Task: estimate the HSE06 result for Cu2HgGeSeS2Te in Cm.
Answer: calculated minimum direct band gap 0.769 eV

Task: estimate the WC result for L21 TaCo2Al.
Answer: atomic orbital magnetic moment (most magnetic element) 0.057 μ_B

Q: What does HSE06 give for ordered Ba0.75Sr0.25PdTe in C2 (ε_biax = +1.5% in the (010) plane, all other strains zero)?
A: The calculated minimum direct band gap is 0.771 eV.

Q: What does optB88-vdW give for Ta2W2Co in I4/mmm (fixed Ta2W2Ru cell)?
A: The magnetic moment is 0.23 Bohr magnetons per atom.